Simulation summary

Zn4Si3GeN8 (P1), at 6 GPa by HSE06+BSE => RI at 589 nm (incl. excitons) 2.317
tetragonal zinc germanate (Zn2GeO4) (#121) by G0W0+BSE => RI at 589 nm (incl. excitons) 1.797 [lab value: Zn2GeO4 (hexagonal, R-3): refractive index 1.802 (at 589 nm, along c)]
MgO (Fm-3m), +2% uniaxial strain along [001] by G0W0+BSE => RI at 589 nm (incl. excitons) 1.754 [lab value: unstrained MgO (Fm-3m): refractive index 1.736 (mean index)]
tetragonal HfSnO4 (#113) by HSE06+BSE => RI at 589 nm (incl. excitons) 2.060